Computed values

DFT (PBEsol) run on single Ni adatom on bare Ti-terminated TiN(111), unreacted with the surface (remark: the same calculation in r2SCAN+rVV10 missed its lab check; the program warned about an electronic state; the slab's magnetism may be an artefact) finished: single-atom adsorption strength relative to the gas-phase atom (higher = more strongly bound) = 5.20 eV
DFT (PBEsol) run on single Rh adatom on clean TiC(100), unreacted with the surface (remark: the same calculation in r2SCAN+rVV10 missed its lab check) finished: single-atom adsorption strength relative to the gas-phase atom (higher = more strongly bound) = 5.07 eV
DFT (PBEsol) run on individual Mg adatom on a bare (100)-oriented cubic TaN substrate with structural distortion, unreacted with the surface (remark: the same calculation in r2SCAN+rVV10 missed its lab check; a soft, vacancy-free slab, unlike the real crystal) finished: single-atom adsorption strength relative to the gas-phase atom (higher = more strongly bound) = 1.24 eV
DFT (PBEsol) run on a single W adatom on Ta(110), unreacted with the surface (remark: the same calculation in r2SCAN+rVV10 missed its lab check) finished: single-atom adsorption strength relative to the gas-phase atom (higher = more strongly bound) = 7.24 eV
rev-vdW-DF2 run on single Cu adatom on bare hexagonal La2O3(0001), unreacted with the surface (remark: the same calculation in r2SCAN+rVV10 missed its lab check) finished: single-atom adsorption strength relative to the gas-phase atom (higher = more strongly bound) = 1.08 eV
rev-vdW-DF2 run on W on 1L 1T-PtSe₂ (one adsorbed atom), including any reaction with the surface (remark: the same calculation in r2SCAN+rVV10 missed its lab check; includes a reaction with the surface) finished: single-atom adsorption strength relative to the gas-phase atom (higher = more strongly bound) = 7.06 eV
DFT (PBEsol) run on a single Ru adatom on Ti(0001), unreacted with the surface (remark: the same calculation in r2SCAN+rVV10 missed its lab check; includes a change of the slab's own moment; the program warned about an electronic state; the slab's magnetism may be an artefact) finished: single-atom adsorption strength relative to the gas-phase atom (higher = more strongly bound) = 7.96 eV
rev-vdW-DF2 run on one Bi atom adsorbed on Si(111) with each topmost Si atom capped by a single H, unreacted with the surface (remark: the same calculation in r2SCAN+rVV10 missed its lab check; rests on an intact structure that is metastable against reacting with the surface) finished: single-atom adsorption strength relative to the gas-phase atom (higher = more strongly bound) = 0.21 eV
RPBE run on single Ta adatom on the Cu(111) surface, unreacted with the surface (remark: the same calculation in r2SCAN+rVV10 missed its lab check) finished: single-atom adsorption strength relative to the gas-phase atom (higher = more strongly bound) = 3.33 eV
DFT (PBEsol) run on a single Ta adatom on bare TaC(100), unreacted with the surface (remark: the same calculation in r2SCAN+rVV10 missed its lab check) finished: single-atom adsorption strength relative to the gas-phase atom (higher = more strongly bound) = 5.78 eV
r2SCAN+rVV10 run on a single Cu adatom on Ag(111), unreacted with the surface (remark: this method missed its lab check) finished: single-atom adsorption strength relative to the gas-phase atom (higher = more strongly bound) = 2.75 eV
rev-vdW-DF2 run on single Ag adatom on α-cristobalite SiO2(101) with 4.9 F per nm², unreacted with the surface (remark: the same calculation in r2SCAN+rVV10 missed its lab check) finished: single-atom adsorption strength relative to the gas-phase atom (higher = more strongly bound) = 0.15 eV